Formula & Space group & Case & Theory & Remark & Magnetic moment [μB per atom] & experimental value \\
\hline
RuCo3 & R-3m & - & HISS & - & 1.8 & - \\
LuCoPO & P4/nmm, No. 129 & - & rMS-RPBEl & - & 0.1 & - \\
molybdenum vanadium telluride MoVTe$_4$ & P-6m2, No. 187 & - & PBEsol+SOC & - & 0.2 & - \\
MoWOF$_8$ & Cm, No. 8 & - & MS2 & - & 0.2 & - \\
barium manganese tin germanide Ba$_4$Mn$_4$Sn$_3$Ge & I4mm, No. 107 & - & DFT-PBEsol & not the ground state & 1.3 & - \\
NiCo$_3$ intermetallic & Pm-3m, No. 221 & - & WC & - & 1.4 & - \\
CuC$_4$N$_2$H$_4$Cl$_2$ & C2/m, No. 12 & at 1.5 gigapascals & PBEsol+D3(BJ) & - & 0.1 & - \\
Sc3Co2Ga & P4/mmm & -3.6% uniaxial strain along [001] & DFT (LDA) & - & 0.1 & - \\
D022 VPd$_3$ & - & +2% biaxial strain parallel to (001), zero out-of-plane strain & DFT-r2SCAN & - & 0.4 & - \\
VSi$_3$C$_4$ & Cm, No. 8 & - & optB88-vdW & - & 0.1 & - \\
Ru$_2$W$_3$C$_2$N$_3$ & P-6m2, No. 187 & - & SCAN & - & 0.2 & - \\
ω-iron & P6/mmm, No. 191 & - & DFT-HSE06 & - & 3.0 & Fe (α, bcc): saturation moment per atom = 2.2 μB (low temperature) \\
iron cobalt germanide Fe$_2$Co$_3$Ge & P-3m1, No. 164 & -1% uniaxial strain parallel to [0001] & DFT-PBEsol & - & 1.6 & - \\
FeCo$_3$Pd$_2$ intermetallic & P2/m, No. 10 & - & optB86b-vdW & - & 1.4 & - \\
cobalt gallium germanide Co$_3$Ga$_2$Ge & Cmmm, No. 65 & shear strain of +1.2% between the [100] and [001] directions & DFT (LDA) & - & 0.2 & - \\
Sc$_2$HfMn intermetallic & P4/mmm, No. 123 & - & DFT-PBEsol & - & 0.4 & - \\
MoRhNi & P63/mmc & - & DFT (LDA) & - & 0.0 & - \\
potassium niobium ruthenium oxide K$_2$NbRuO$_6$ & P4/mmm, No. 123 & - & DFT-PBEsol & - & 0.0 & - \\
MnPdNi$_2$ intermetallic & P4/mmm, No. 123 & - & DFT-r2SCAN & - & 1.4 & - \\
titanium germanide TiGe & Imm2, No. 44 & lattice fixed to that of SnGe & DFT-PBEsol & - & 0.6 & - \\
gadolinium scandate & Pnma, No. 62 & -3% strain along the [001] axis, no transverse cell relaxation & DFT-HSE06 & - & 1.4 & - \\
NiGaAl intermetallic & F-43m, No. 216 & lattice fixed to that of CuGaAl & DFT-r2SCAN & - & 0.0 & - \\
Zr$_6$Cr$_3$IrPt$_2$ intermetallic & Cmmm, No. 65 & - & DFT-r2SCAN & - & 0.2 & - \\
YMn2Al2C & P4/mmm & - & PBEsol+SOC & - & 0.3 & - \\